{"formula": "IrCu2Al", "sg": "P2/m, monoclinic", "xc": "rev-vdW-DF2", "remark": "doubtful: it includes the strain energy of another functional's geometry", "formation energy [eV/atom]": -0.28}
{"formula": "Au2Cd3", "sg": "P-3m1, trigonal", "xc": "PET-OMat-S (machine-learned potential)", "formation energy [eV/atom]": -0.19}
{"formula": "RbKS5", "sg": "Cm", "xc": "PET-OMat-S (machine-learned potential)", "formation energy [eV/atom]": -0.61}
{"formula": "Cu2ZnSnS2Se2", "sg": "C2", "xc": "PBEsol", "formation energy [eV/atom]": -0.43}
{"formula": "Ag7Sn", "sg": "Fm-3m", "xc": "r2SCAN+SOC", "formation energy [eV/atom]": 0.01}
{"formula": "BaCa2S3", "sg": "Immm, orthorhombic", "xc": "PBEsol", "formation energy [eV/atom]": -2.14}
{"formula": "CdZn5S3Se3", "sg": "P3m1, trigonal", "xc": "r²SCAN", "formation energy [eV/atom]": -0.88}
{"formula": "PdAg2F6", "sg": "P-31m", "xc": "PET-MAD-S 1.6 (machine-learned potential)", "formation energy [eV/atom]": -1.43}
{"formula": "Nb3Mn2Fe", "sg": "P4/mmm", "xc": "PBEsol", "formation energy [eV/atom]": -0.12}
{"formula": "Hg5SSe4", "sg": "I-4m2", "xc": "PET-MAD-S 1.6 (machine-learned potential)", "formation energy [eV/atom]": -0.25}
{"formula": "ScZnAlO4", "sg": "R3m", "xc": "r2SCAN+rVV10", "remark": "doubtful: it includes the strain energy of another functional's geometry", "formation energy [eV/atom]": -3.07}
{"formula": "Hg4ZnSe2Te3", "sg": "Imm2", "xc": "r2SCAN+SOC", "remark": "doubtful: it includes the strain energy of another functional's geometry", "formation energy [eV/atom]": -0.32}
{"formula": "BaSrGe4P4", "sg": "P2/m, monoclinic", "xc": "HSE06", "remark": "doubtful: it includes the strain energy of another functional's geometry", "formation energy [eV/atom]": -0.40}
{"formula": "Mg2Zn4S3Te3", "sg": "P3m1, trigonal", "xc": "PET-OMAD-S (machine-learned potential)", "formation energy [eV/atom]": -0.71}
{"formula": "MoNi3Zn2", "sg": "P4/mmm", "xc": "HSE06", "formation energy [eV/atom]": -0.12}
{"formula": "Cs2OsO2Cl4", "sg": "C2/m", "xc": "r²SCAN", "formation energy [eV/atom]": -1.52}
{"formula": "AuCuSn", "sg": "I4/mmm, tetragonal", "xc": "PBEsol", "formation energy [eV/atom]": -0.13}
{"formula": "Li4Se3S", "sg": "P3m1, trigonal", "xc": "HSE06", "formation energy [eV/atom]": -0.98}
{"formula": "In2HfBr6", "sg": "C2/m, monoclinic", "xc": "r²SCAN", "formation energy [eV/atom]": -1.38}
{"formula": "InAl2PN2", "sg": "P3m1", "xc": "PET-MAD-S 1.6 (machine-learned potential)", "formation energy [eV/atom]": -0.69}
{"formula": "MgCdSe2", "sg": "I4_1/amd, tetragonal", "xc": "HSE06", "formation energy [eV/atom]": -0.99}
{"formula": "Pt10InGa", "sg": "C2/m, monoclinic", "xc": "optB86b-vdW", "remark": "doubtful: it includes the strain energy of another functional's geometry", "formation energy [eV/atom]": -0.24}
{"formula": "YRu2Ga3", "sg": "P6/mmm, hexagonal", "xc": "HSE06", "formation energy [eV/atom]": -0.54}
{"formula": "MnAl2Si", "sg": "P6_3/mmc, hexagonal", "xc": "RPA@r2SCAN", "formation energy [eV/atom]": -0.25}